First-principles data

Q: What does DFT-r2SCAN give for tetragonal ZrRh6Zn in #123?
A: The energy of formation is -0.43 eV/atom.

Q: What does DFT-r2SCAN give for orthorhombic YSc2Zn in #62?
A: The energy of formation is -0.16 eV/atom.